Compound  Case  Theory  Remark  Result
SiH3N(CH3)2 adsorbed on Ni/Si-terminated NiSi(111) precovered with 3.5 N(CH3)2 per nm²  1.16 nm² cell  optB88-vdW//rev-vdW-DF2  a rough estimate, and no saddle; the path's top lies elsewhere  energy for the molecule to squeeze through the adlayer, with the gas-phase molecule as zero 0.51 eV
h-boron nitride  N-on-B antisite defect (N_B), at the measured lattice, charge +1, spin 1/2, about D3h symmetry, nucleus: B with 3 N at 1.45 Å, 3.63 Å from the atom with the most spin, mean of 6 alike  DFT-HSE06  in a test radical the isotropic part was over 25% off the all-electron value  smallest-magnitude principal value of the ¹¹B hyperfine tensor -0.37 MHz; principal ¹¹B hyperfine coupling constant with the second-largest absolute value -0.40 MHz; ¹¹B hyperfine tensor eigenvalue of largest magnitude 0.84 MHz; core-polarization correction to the ¹¹B Fermi-contact hyperfine coupling 0.00 MHz
CH3N(CH3)CH2CH* on Co/Si-terminated CoSi2(110)  -  rev-vdW-DF2  this method missed its lab check  ΔE_form with CH4, NH3 and H2 gases as the energy reference 2.64 eV
the aqueous oxidation of the Si-H bond of Si(SiH3)(OH)2-H (a cluster model of silicon) by peracetic acid with HF  3 further explicit waters, etchant at 1 mol/L, its parts already together, an alternative to the lowest path found, one-step oxidation  ωB97M-V/SMD//B3LYP-D4  this method missed its lab check; probably too high, as this functional overestimates saddles with a long O-O bond  Δ‡G at 25 °C (greatest increase from the reactants or any preceding local minimum) 129.3 kJ/mol
bare (111)-oriented iridium surface  F atom (in F3S; bonded to S; one of 3 alike) of reacted SF4 (split into F3S (on Ir) and F (on Ir)), θ = 0.98 nm⁻²  PBEsol ΔSCF on r2SCAN+rVV10 geometries  not checked against measurements; other products may be lower  ΔEB(F 1s) + Φ(adsorbate-free surface), relative to the average over 4 F bonded to S in gaseous SF4 -4.06 eV
N on O's site near the interface of amorphous Al2O3 on amorphous In3GaZn2O8  6.9 Å into the amorphous In3GaZn2O8 from interface 1, at a site bonded to 1 Ga + 1 In + 2 Zn  HISS  one site in one model; includes a wider rearrangement of the stack; not converged with the cell's size; the same calculation in HSE06 missed its lab check  Et − Ev (+5/+3), a-In3GaZn2O8 2.04 eV
Ge(110):F with one F per top Ge  etch step (*Ge)GeF3 + H(g) → *Ge• + GeHF3(g) (H• breaking the last Ge-Ge back bond; once the site has reacted with 2 F2), simulation cell with a 1.36 nm² cross-section parallel to the surface  RPBE//r2SCAN+rVV10  not checked against measurements; other bonds change too  net reaction energy including product desorption, relative to the separated reactants -3.31 eV; energy change from the separated reactants to the products as adsorbed, desorption not included -2.91 eV; E_des of the gaseous product -0.40 eV
antipolar orthorhombic (Pbca) ZrO2 doped with 6.25 cat.% Tm, charge-compensated by oxygen vacancies on 1.56% of the O sites  unstressed, disorder represented by a single Zr30Tm2O63 quasirandom cell  DFT-PBEsol  not checked against measurements  smallest of the three pseudocubic lattice parameters 5.036 Å; intermediate pseudocubic lattice parameter 5.097 Å; longest pseudocubic lattice parameter 5.256 Å
the reaction MoCl4* + Al* → MoCl3* + AlCl* on Mo(321) precovered with 5.4 Al per nm²  1.11 nm² cell  rev-vdW-DF2  this method missed its lab check on clean surfaces' barriers; it may split as it lands; only an estimate, as no saddle converged  ΔE‡ from the separately adsorbed reactants 0.70 eV
clean, distorted cubic TaN(100) surface  F atom (bonded to Ta of the surface; one of 4 alike) of reacted SF4 (split into S (on Ta) and 4 × F (on Ta)), θ = 0.65 nm⁻²  RPBE ΔSCF on r2SCAN+rVV10 geometries  its lab check passed, but had no case like this; the thin slab distorts; the surface is metastable, as it has a lower form; the slab is probably too thin, so it may be 0.4 eV off; other products may be lower  F 1s binding energy (referenced to the Fermi level, calibrated to one measured line) 684.14 eV
GeS2 (amorphous)  one CO2 molecule, saddle point at a single cell's diffusion bottleneck, whose center is 2.67 Å from the closest atom of the guest-free glass, closest contact d(C–S) = 2.88 Å  r2SCAN+rVV10  a learned potential made the glass  highest harmonic frequency from the guest-only partial Hessian 2400 cm⁻¹; ω_harm of the guest (2nd highest mode, fixed host) 1350 cm⁻¹; 3rd highest harmonic vibrational wavenumber of the guest in the rigid glass 600 cm⁻¹; 4th highest harmonic frequency from the guest-only partial Hessian 600 cm⁻¹; 5th highest harmonic frequency from the guest-only partial Hessian 180 cm⁻¹; 6th highest harmonic frequency from the guest-only partial Hessian 150 cm⁻¹
bare (111)-oriented copper surface  surface Cu atom (bonded to 9 Cu, and to Cl of the adsorbate; level with the adsorbate-free surface's top heavy atom; one of 6 alike) beside the adsorbed product of the step WCl4* → WCl3* + Cl* (earlier: WCl5 dissociates at its bond to Cl), θ = 1.14 nm⁻²  RPBE ΔSCF on r2SCAN+rVV10 geometries  its lab check passed, but had no case like this; the product may have lower forms  Cu 2p3/2 binding energy (referenced to the Fermi level, calibrated to one measured line) 932.58 eV; copper 2p3/2 core-electron binding energy shift (ΔCEBE) from the same level in the substrate -0.23 eV